Simulation summary

[DFT-PBEsol] substitutional Al on the Ru site at the Σ5(310)[001] symmetric tilt grain boundary of CsCl-type RuAl, solute coverage 1.18 atoms/nm² (remark: not checked against measurements): minimum E_seg with respect to an equivalent bulk RuAl site (negative if bound) = -1.20 eV